Simulation summary

compound	case	theory	remark	equilibrium charge state over the entire bandgap of amorphous InGa₃Zn₂O₈ [e]
Sn_Ga near the a-Al₂O₃/a-InGa₃Zn₂O₈ interface	1.1 Å into the amorphous InGa3Zn2O8 from interface 1, at a site bonded to 4 O	TASK	one site in one model; shallow levels aren't counted	1